First-principles data

## isolated W adatom on Al(111) whose top layer contains In at a fraction of 1/4
PBEsol results
remark: not checked against measurements; the adatom is metastable, as it's lower once it enters or rearranges the surface; functionals disagree on its spin; the added element's arrangement is assumed
adatom–substrate atom exchange barrier: 0.673 eV

## a single Mn adatom on Ti(0001)
PBEsol results
remark: the same calculation in r2SCAN+rVV10 missed its lab check on barriers; the program warned about an electronic state; functionals disagree on its spin
adatom–substrate atom exchange barrier: 0.602 eV

## a single W adatom on Cu(100) with Ru in a quarter of its top layer
r²SCAN+rVV10 results
remark: not checked against measurements; the adatom is metastable, as it's lower once it enters or rearranges the surface; the slab's magnetism may be an artefact; the added element's arrangement is assumed
adatom–substrate atom exchange barrier: 0.345 eV